Calculated properties

Crystal; Symmetry; Case; Functional; Result; expt.
BaSrTl6; P-6m2; -; r2SCAN; "density 9.40 g cm⁻³; energy above the lowest-energy combination of other phases 21 meV atom⁻¹; energy of cohesion 2.39 eV/atom; DOS(EF) 0.47 per eV per atom"; -
Zr3AsTe3; P63/m, #176; -; r2SCAN+rVV10; "density 6.04 g cm⁻³; energy of cohesion 5.22 eV/atom; DOS(EF) 0.521 per eV per atom"; -
Ra2P2S6; P-1, #2; -; r2SCAN+rVV10; "density 4.51 g cm⁻³; energy of cohesion 4.26 eV/atom"; -
Na2TiGeO5; P4/nmm; -; r2SCAN; "density 3.61 g cm⁻³; energy above the lowest-energy combination of other phases -12 meV atom⁻¹; energy of cohesion 5.21 eV/atom"; density = 3.56 g/cm³ (single crystal, X-ray density, X-ray diffraction)
ZnTa2; I4/mmm, #139; no spin; r2SCAN; "density 14.20 g cm⁻³; energy of cohesion 5.70 eV/atom; DOS(EF) 1.083 per eV per atom"; -
CdPtZr4; P4/mmm, #123; -; PBEsol; "density 9.05 g cm⁻³; DOS(EF) 0.81 per eV per atom"; -
VZnSrN3; Cc, #9; -; BEEF-vdW; density 4.73 g cm⁻³; -
V2O5; C2/m, #12; -; r2SCAN+rVV10; "density 3.46 g cm⁻³; energy of cohesion 5.90 eV/atom"; V2O5 (Pmmn): density = 3.36 g/cm³ (293 K), cohesive energy = 5.68 eV per atom (atomization enthalpy at 298 K, from measured heats, thermochemical cycle)
InSbSi2Te6; R3, #146; -; r2SCAN+rVV10; "density 5.54 g cm⁻³; energy of cohesion 3.23 eV/atom"; -
NaLi5Sn2; R-3m; -; r2SCAN; "density 3.21 g cm⁻³; energy above the lowest-energy combination of other phases 26 meV atom⁻¹; energy of cohesion 2.31 eV/atom; DOS(EF) 0.37 per eV per atom"; -
Tm2O2Se; P-3m1, #164; -; r2SCAN; "density 9.10 g cm⁻³; energy above the lowest-energy combination of other phases -80 meV atom⁻¹"; -
GaInLi; Pnma, #62; -; r2SCAN; "density 5.22 g cm⁻³; energy above the lowest-energy combination of other phases 69 meV atom⁻¹; energy of cohesion 2.49 eV/atom; DOS(EF) 0.21 per eV per atom"; -